Computed values

crystal; space group; system; method; remark; result
orthorhombic Ga3PdMg2; Pmm2; -; HSE12+SOC; -; average volume per atom 18 Å³/atom
trigonal Al2CaGe2; P-3m1; in the unit cell of YAl2Ge2; r2SCAN meta-GGA; -; "average distance from each atom to its closest neighbor 2.635 angstrom; average distance from the Ca site to its 6 nearest neighbors 2.976 angstrom"
rhombohedral Be2HgS2Se; R3m; -; PET-OMAD-S (machine-learned potential); -; frequency of the lowest Γ-point optical mode (negative values denote imaginary frequencies) 39.74 1/cm
monoclinic Sn2MoHfS8; C2/m; -; r²SCAN+SOC; -; average volume per atom 23 Å³/atom
LaHfP2; R-3m; on the lattice of SrHfP2; DFT (PBEsol); -; "basal-plane resistivity scaling figure of merit (ρ_0λ) 14.80 10⁻¹⁶ Ω m²; product of resistivity and electron mean free path along the c direction 17.52 10⁻¹⁶ Ω m²"
monoclinic CuFe2Ca3O6; C2/m; -; PBEsol+SOC; -; net magnetization 0.5 Bohr magnetons per atom
tetragonal PtMo2Nb; P4_2/mmc; -; r²SCAN+D3(BJ)-ATM+SOC; doubtful: it includes the strain energy of another functional's geometry; E_f -0.2 eV/atom
rhombohedral Al2AsSb; R3m; -; DFT (PBEsol); -; calculated direct gap E_g,dir 0.594 eV
orthorhombic PbGe3Sn2S2Se4; Amm2; -; SevenNet-0 (machine-learned potential); -; highest Γ-point phonon frequency of the simulation cell 231.1 1/cm
orthorhombic CuPtPTe2; Cmc2_1; -; r2SCAN meta-GGA; -; "ρ_calc 8.367 g/cm³; average distance from each atom to its closest neighbor 2.486 angstrom; unit cell dimension a 3.989 angstrom; length of lattice vector b 17.33 angstrom; c-axis length 6.255 angstrom; average distance from the Te site to its 4 nearest neighbors 2.582 angstrom"
monoclinic Sc3Cd3As3Se2S; Cm; -; r2SCAN meta-GGA; -; E_f -1.0 eV/atom
orthorhombic GaIn4AsSb4; Imm2; -; DFT (PBEsol); -; "frequency of the lowest Γ-point optical mode (negative values denote imaginary frequencies) 32.86 1/cm; mean κ_lat (T = 300 K) 8.286 W/m-K; isotropic average of the lattice thermal conductivity tensor at 300 K in the absence of isotopic disorder 8.324 W/m-K"
tetragonal BiRh2Mn2Sb; P-4m2; -; mBEEF; -; "density of states within about 0.4 eV of the Fermi energy 0.653 states/eV per atom; spin polarisation in the vicinity of the Fermi level -2.69 %; largest on-site spin moment 4.123 μ_B"
hexagonal Sc3N; P6_3/mcm; -; r2SCAN meta-GGA; -; calculated VBM–CBM gap 0.0 eV
Si5C; P-6m2; -1% uniaxial strain along [1-100]; r2SCAN meta-GGA; without LO-TO splitting; highest Γ-point phonon frequency 737 1/cm
orthorhombic AlGa4Sb5; Imm2; -; DFT-LDA; -; average volume per atom 28 Å³/atom